r²SCAN predicts that Zr4ON [I41md] has a ΔE<sub>f</sub> of -1.67 eV atom⁻¹. r²SCAN gives Sc2Ga2S [R-3m] a D<sub>calc</sub> of 4.30 g/cm3, a ΔE vs. competing phases of 273 meV per atom, a cohesive energy of 4.29 eV atom⁻¹ and a density of states at the Fermi energy of 0.61 per eV per atom. Measurements on Bi2Se3 (tetradymite, R-3m) find a band gap of 0.27 eV (298 K). HSE06 predicts that Bi<sub>2</sub>Se<sub>3</sub> (bismuth(III) selenide) [No. 12] has a computed band gap of 0.85 eV. Boltzmann equation in r2SCAN gives Cu<sub>2</sub>Se<sub>2</sub>SiTe<sub>2</sub>Zn [No. 5] (temperature: 300) a κ<sub>l</sub>,avg (300 K, phonon BTE, r2SCAN) of 3.77 W/(m K), a smallest principal value of the lattice thermal conductivity tensor at 300 K from the Boltzmann transport equation with r²SCAN of 3.30 W/(m K), a r2SCAN Boltzmann-transport lattice thermal conductivity anisotropy (highest/lowest direction) at 300 K of 1.28, a mean relative phonon linewidth at 300 K (BTE, r2SCAN) of 2.76 % and an off-diagonal share of the lattice thermal conductivity at 300 K from r2SCAN Boltzmann transport of 2.97 %.